At the r2SCAN level, hexagonal YRh6Si4 (space group P-6m2) shows a mean net atomic charge of Y from Bader analysis of 1.81 e, a mean net atomic charge of Rh from Bader analysis of -0.75 e and a mean net atomic charge of Si from Bader analysis of 0.68 e.
At the r2SCAN+rVV10 level, triclinic C10H14Cl6N4Sn (space group P-1) shows a mean net atomic charge of Sn from Bader analysis of 2.15 e, a mean net atomic charge of C from Bader analysis of 0.31 e, a mean net atomic charge of N from Bader analysis of -1.33 e, a mean net atomic charge of H from Bader analysis of 0.27 e and a mean net atomic charge of Cl from Bader analysis of -0.64 e.
According to r2SCAN+rVV10, triclinic CuC6H8O4·2H2O (space group P-1) has a mean net atomic charge of Cu from Bader analysis of 1.26 e, a mean net atomic charge of H from Bader analysis of 0.24 e, a mean net atomic charge of C from Bader analysis of 0.57 e and a mean net atomic charge of O from Bader analysis of -1.25 e.
At the r2SCAN level, Sc4PdTe (space group Pnma) shows a mean net atomic charge of Sc from Bader analysis of 1.21 e, a mean net atomic charge of Pd from Bader analysis of -2.92 e and a mean net atomic charge of Te from Bader analysis of -1.91 e.
According to r2SCAN, cubic YIrGa3 (space group Pm-3m) has a mean net atomic charge of Y from Bader analysis of 1.62 e, a mean net atomic charge of Ir from Bader analysis of -1.51 e and a mean net atomic charge of Ga from Bader analysis of -0.04 e.
According to r2SCAN, IrPd4Pt15 (space group P4/mmm) has a mean net atomic charge of Ir from Bader analysis of 0.19 e, a mean net atomic charge of Pd from Bader analysis of 0.18 e and a mean net atomic charge of Pt from Bader analysis of -0.06 e.
At the r2SCAN level, tetragonal CePt2Ge2 (space group P4/nmm) shows a mean net atomic charge of Ce from Bader analysis of 1.64 e, a mean net atomic charge of Pt from Bader analysis of -1.12 e and a mean net atomic charge of Ge from Bader analysis of 0.30 e.
According to r2SCAN+rVV10, tetragonal ZnAuTe2 (space group I-42d) has a mean net atomic charge of Zn from Bader analysis of 0.53 e, a mean net atomic charge of Au from Bader analysis of -0.24 e and a mean net atomic charge of Te from Bader analysis of -0.14 e.
According to r2SCAN, rhombohedral Cs2YMg3F12 (space group R-3m) has a mean net atomic charge of Cs from Bader analysis of 0.95 e, a mean net atomic charge of Y from Bader analysis of 2.39 e, a mean net atomic charge of Mg from Bader analysis of 1.79 e and a mean net atomic charge of F from Bader analysis of -0.81 e.
According to r2SCAN+rVV10, monoclinic NpHf2Se6 (space group C2/m) has a mean net atomic charge of Np from Bader analysis of 1.87 e, a mean net atomic charge of Hf from Bader analysis of 2.10 e and a mean net atomic charge of Se from Bader analysis of -1.01 e.
According to r2SCAN, tetragonal Ti2MnRh9 (space group P4/mmm) has a mean net atomic charge of Ti from Bader analysis of 1.57 e, a mean net atomic charge of Mn from Bader analysis of 0.91 e and a mean net atomic charge of Rh from Bader analysis of -0.45 e.
According to r2SCAN, tetragonal Na5Co2S5 (space group I4mm) has a mean net atomic charge of Na from Bader analysis of 0.85 e, a mean net atomic charge of Co from Bader analysis of 0.87 e and a mean net atomic charge of S from Bader analysis of -1.20 e.
At the r2SCAN level, YPt2Zn (space group R-3m) shows a mean net atomic charge of Y from Bader analysis of 1.84 e, a mean net atomic charge of Pt from Bader analysis of -1.16 e and a mean net atomic charge of Zn from Bader analysis of 0.48 e.
According to r2SCAN, orthorhombic Pd3Pt3Ge2 (space group Pmmm) has a mean net atomic charge of Pd from Bader analysis of -0.06 e, a mean net atomic charge of Pt from Bader analysis of -0.39 e and a mean net atomic charge of Ge from Bader analysis of 0.68 e.
According to r2SCAN, K3BN2 (space group R-3c) has a mean net atomic charge of K from Bader analysis of 0.79 e, a mean net atomic charge of B from Bader analysis of 2.04 e and a mean net atomic charge of N from Bader analysis of -2.20 e.
At the r2SCAN+U level, orthorhombic NiTeO4 (space group Imma) shows a mean net atomic charge of Ni from Bader analysis of 1.33 e, a mean net atomic charge of Te from Bader analysis of 3.28 e and a mean net atomic charge of O from Bader analysis of -1.15 e.
According to r2SCAN, Fe3Se4 (space group C2/m) has a mean net atomic charge of Fe from Bader analysis of 0.86 e and a mean net atomic charge of Se from Bader analysis of -0.64 e.
According to r2SCAN, Ir2ZnIn4 (space group R-3m) has a mean net atomic charge of Ir from Bader analysis of -1.35 e, a mean net atomic charge of Zn from Bader analysis of 0.23 e and a mean net atomic charge of In from Bader analysis of 0.62 e.
According to r2SCAN, monoclinic Ti5MnRh6 (space group P2/m) has a mean net atomic charge of Ti from Bader analysis of 1.47 e, a mean net atomic charge of Mn from Bader analysis of 0.67 e and a mean net atomic charge of Rh from Bader analysis of -1.34 e.
According to r2SCAN, triclinic Au8ZnAl2 (space group P-1) has a mean net atomic charge of Au from Bader analysis of -0.59 e, a mean net atomic charge of Zn from Bader analysis of 0.68 e and a mean net atomic charge of Al from Bader analysis of 2.02 e.
According to r2SCAN, trigonal AgBiCr2O8 (space group P-3m1) has a mean net atomic charge of Ag from Bader analysis of 0.81 e, a mean net atomic charge of Bi from Bader analysis of 2.18 e, a mean net atomic charge of Cr from Bader analysis of 2.20 e and a mean net atomic charge of O from Bader analysis of -0.92 e.
At the r2SCAN+rVV10 level, rhombohedral RbSmTe2 (space group R-3m) shows a mean net atomic charge of Rb from Bader analysis of 0.78 e, a mean net atomic charge of Sm from Bader analysis of 1.78 e and a mean net atomic charge of Te from Bader analysis of -1.28 e.
At the r2SCAN level, ScHf3 (space group Imm2) shows a mean net atomic charge of Sc from Bader analysis of 1.20 e and a mean net atomic charge of Hf from Bader analysis of -0.40 e.
According to r2SCAN, Sr3AgSn2 (space group Pnma) has a mean net atomic charge of Sr from Bader analysis of 1.35 e, a mean net atomic charge of Ag from Bader analysis of -0.81 e and a mean net atomic charge of Sn from Bader analysis of -1.61 e.
According to r2SCAN, orthorhombic ZnMnSnSe4 (space group Imma) has a mean net atomic charge of Zn from Bader analysis of 0.84 e, a mean net atomic charge of Mn from Bader analysis of 1.20 e, a mean net atomic charge of Sn from Bader analysis of 1.35 e and a mean net atomic charge of Se from Bader analysis of -0.85 e.
According to r2SCAN, HfZrBiAs (space group P-3m1) has a mean net atomic charge of Hf from Bader analysis of 1.56 e, a mean net atomic charge of Zr from Bader analysis of 1.52 e, a mean net atomic charge of Bi from Bader analysis of -1.23 e and a mean net atomic charge of As from Bader analysis of -1.85 e.
According to r2SCAN+rVV10, triclinic C11H14N4O7 (space group P-1) has a mean net atomic charge of C from Bader analysis of 0.23 e, a mean net atomic charge of H from Bader analysis of 0.13 e, a mean net atomic charge of O from Bader analysis of -0.60 e and a mean net atomic charge of N from Bader analysis of -0.02 e.
According to r2SCAN+rVV10, C18H20N4 (space group P-1) has a mean net atomic charge of C from Bader analysis of 0.24 e, a mean net atomic charge of H from Bader analysis of 0.04 e and a mean net atomic charge of N from Bader analysis of -1.26 e.
According to r2SCAN+rVV10, hexagonal Rb3TeSe2 (space group P-62m) has a mean net atomic charge of Rb from Bader analysis of 0.79 e, a mean net atomic charge of Te from Bader analysis of -0.78 e and a mean net atomic charge of Se from Bader analysis of -0.80 e.
According to r2SCAN, orthorhombic Ca2Ag4Zn5 (space group Fmmm) has a mean net atomic charge of Ca from Bader analysis of 1.42 e, a mean net atomic charge of Ag from Bader analysis of -0.63 e and a mean net atomic charge of Zn from Bader analysis of -0.06 e.
According to r2SCAN, trigonal BaEu(OH)2Cl2 (space group P3m1) has a mean net atomic charge of Ba from Bader analysis of 1.60 e, a mean net atomic charge of Eu from Bader analysis of 1.62 e, a mean net atomic charge of O from Bader analysis of -1.34 e, a mean net atomic charge of H from Bader analysis of 0.55 e and a mean net atomic charge of Cl from Bader analysis of -0.82 e.
According to r2SCAN, tetragonal CeHO (space group P4/nmm) has a mean net atomic charge of Ce from Bader analysis of 2.02 e, a mean net atomic charge of O from Bader analysis of -1.35 e and a mean net atomic charge of H from Bader analysis of -0.67 e.